Simulation summary

the gas-phase dissociative electron attachment e⁻ + VBr → V + Br⁻ | CCSD(T)//ωB97X-D3(BJ) (remark: not checked against measurements; a ground state's spin is unsure) | 0 K thermochemical threshold energy 0.29 eV
gas-phase dissociative ionization e⁻ + HfCp(OMe)3 → HfCp(OMe)2⁺ + OCH3 + 2 e⁻ | r2SCAN-D4//ωB97X-D3(BJ) (remark: not checked against measurements) | 0 K thermochemical threshold energy 10.37 eV